DFT results

When an NbOI2-type monolayer of NbOI2 (at -1% biaxial strain, uniform polarization reversal at fixed lattice, s is the path length over all atoms) is calculated with r2SCAN+rVV10 (remark: not checked against measurements), the energy relative to the start at s = 0.05 Å is 0.7 meV per 8-atom cell, the energy relative to the start at s = 0.1 Å is 0.7 meV per 8-atom cell, the energy relative to the start at s = 0.16 Å is 0.1 meV per 8-atom cell, the energy relative to the start at s = 0.2 Å is 0.7 meV per 8-atom cell and the energy relative to the start at s = 0.24 Å is 0.6 meV per 8-atom cell.